Computed values

formula & space group & theory & isotropic shear modulus μ (Hill approximation) [GPa] & VRH Young's modulus [GPa] & elastic modulus C11 [GPa] & elastic modulus C12 [GPa] & elastic modulus C13 [GPa] & elastic modulus C33 [GPa] \\
\hline
tetragonal ordered Cs₁.₅K₀.₅Se & P4̄m2, no. 115 & PET-OMAD-S (machine-learned potential) & 5.25 & 14.11 & 20.93 & 13.85 & 10.37 & 23.94 \\